First-principles data

According to hybrid DFT (HSE06), Y2CdS4 thiospinel (100) (terminated by half a layer of Cd over Y2S4, from the bulk band edges) has an E_vac − E_CBM of 4.07 eV.
According to r2SCAN with HSE06 band edges, the oxygen vacancy in anatase (TiO2) (in the growth that favours it most) (remark: further charges may be stable) has a defect formation energy ΔHD,q (q = +2, EF = EV) of -5.81 eV and a defect formation energy ΔHD,q (q = 0, EF = EV) of 1.34 eV.
At the DFT (r2SCAN) level, orthorhombic CuHg2InS4 (010) in Pmn2_1, orthorhombic (terminated by 2 Hg over 2 S) shows a mean of the two principal surface stresses (tension positive) of 0.1 N/m.
According to DFT (r2SCAN), rhombohedral Cu3Cr8SnS16 (10-14) in R3m, rhombohedral (terminated by half a layer of Cr4S8 over CuSn, Cr4S8 and 2 Cu) has a WF of 5.53 eV.
At the hybrid DFT (HSE06) level, a vacancy of Hf next to a vacancy of O in HfO2 in Pca21 (remark: v_Hf–v_O(-4) may not be converged; v_Hf(-4) may not be converged; v_Hf can rearrange into a lower defect) shows an association energy for V_Hf′′′′ + V_O^{×} → (V_Hf-V_O)′′′′ (> 0 is attractive) of 0.22 eV.
At the hybrid DFT (HSE06) level, the (010) surface of La2SnO2S3 in Pnma (ending in half a plane of SnS over S, from the bulk band edges) shows an E_vac − E_CBM of 3.50 eV.
At the DFT (r2SCAN) level, a pair made of a fluorine interstitial defect and a fluorine interstitial defect in monoclinic ZrO2 in P2_1/c, monoclinic (remark: the host may rearrange around F_i–F_i(0); the host may rearrange around F_i(0); F_i can rearrange into a lower defect) shows an association energy for F_i^{×} + F_i^{×} → (F_i-F_i)^{×} (> 0 is attractive) of 1.47 eV.
According to DD-RSH-CAM, a titanium-on-niobium substitution in baddeleyite-type NbON has a (0/-) acceptor level above the valence band of 0.56 eV and a (0/-) acceptor level below the conduction band of 2.26 eV.
According to r2SCAN+U, monoclinic CuNiF4 (001) in P2_1/c, monoclinic (terminated by F over F and CuNi, from the bulk band edges) has an ionization potential of 7.17 eV.
At the DFT (r2SCAN) level, tetragonal Zr2Fe (110) (terminated by Zr over 2 Fe) shows a WF of 3.51 eV.
According to DFT (r2SCAN), monoclinic La8CoRuRh2 (10-1) in P2/m, monoclinic (terminated by 2 La over 2 La and CoRuRh2) has an E_surf of 0.66 J/m^2.
At the hybrid DFT (HSE06) level, tetragonal FeGa3 (100) in P4_2/mnm, tetragonal (terminated by half a layer of Ga over FeGa2, from the bulk band edges) shows an ionization potential of 4.71 eV.
According to DFT (r2SCAN), the neutral potassium vacancy in rhombohedral KSb(PO4)2 in R-3, rhombohedral (K-rich) has an unrelaxed defect formation energy of 6.95 eV and a variation of the total magnetic moment of 1 Bohr magnetons.
According to hybrid DFT (HSE06), a pair made of a tin-on-gallium substitution and a boron-on-gallium substitution in GaN has an association energy for B_Ga^{×} + Sn_Ga^{•} → (B_Ga-Sn_Ga)^{•} (> 0 is attractive) of 0.11 eV.
According to DFT (r2SCAN), cubic GdRh2 (111) in Fd-3m, cubic (terminated by Rh over Gd and, on the other side, terminated by Gd over 3 Rh) has an average surface formation energy of 1.90 J/m^2 and an average tensile surface stress (τ11 + τ22)/2 of 2.9 N/m.
According to r2SCAN with HSE06 band edges, a nickel-on-magnesium substitution in schafarzikite-type MgSb2O4 has a (+/0) donor level above the valence band of 0.67 eV and a (+/0) donor level below the conduction band of 2.75 eV.